| crystal | symmetry | case | functional | formation energy [eV] |
|---|---|---|---|---|
| LiPd2Sn | Fm-3m | neutral Pd vacancy, 32-atom cell, from the pure elements | PET-MAD-S 1.6 (machine-learned potential) | 1.0 |